Compound  System  Method  Remark  Strongest-binding-site segregation energy, relative to the most stable site in bulk Ru (negative if bound) [eV]
S at the symmetric tilt GB in hcp Ru with boundary plane (11-23) and tilt axis [1-100]  solute coverage 1.21 atoms/nm²  PBEsol  the same calculation in r2SCAN missed its lab check  -2.15